RPBE run on ordered Hf0.5Ti0.5C (space group R-3m, #166), (10-14) surface plane finished: E_ad of O using RPBE = -0.021 eV
RPBE run on CaPtCu4 (space group Cmmm, #65), slab: large (remark: −0.30 eV and −0.27 eV on other faces) finished: E_ad of O using RPBE = -1.168 eV
RPBE run on Nb2Ni3Si (space group P63/mmc), (0001) surface finished: E_ad of O using RPBE = -1.01 eV
RPBE run on CeZnGe2 (space group I4/mmm), (105) surface finished: E_ad of O using RPBE = -1.82 eV, energy of adsorption of CO (GGA-RPBE) = -0.95 eV, difference in adsorption energy (O minus CO) calculated with the RPBE functional = -0.87 eV
RPBE run on Cu12As4S13 (space group I-43m, #217), (110) surface plane finished: E_ad of O using RPBE = 1.59 eV
RPBE run on Ca2RuO4 (space group P21/c), (100) surface finished: E_ad of O using RPBE = 2.27 eV, E_ad of Cl using RPBE = -1.35 eV, RPBE adsorption energy of O relative to that of Cl = 3.62 eV
RPBE run on calcium ruthenium trioxide (CaRuO3) (space group Pnma, #62), (010) surface plane finished: E_ad of O using RPBE = 1.29 eV, energy of adsorption of CO (GGA-RPBE) = -1.44 eV, difference in adsorption energy (O minus CO) calculated with the RPBE functional = 2.73 eV
RPBE run on ZrNbB2 (space group Amm2, #38), (010) surface plane, slab: large finished: E_ad of O using RPBE = -2.797 eV